{"formula": "M-phase (P21/c) HfO2 (001) film with 6 layers of metal ions and vacuum on both sides", "case": "2×1 cell, bare, doped with 2 Y for Hf and 1 O vacancy per 53 Å² cell, dopants in the outermost cation layer", "xc": "one-shot HSE06 on r²SCAN+rVV10 orbitals and geometries", "remark": "not checked against measurements", "solution energy (taking up bixbyite Y2O3 and giving off monoclinic HfO2) [eV per Y]": -0.127}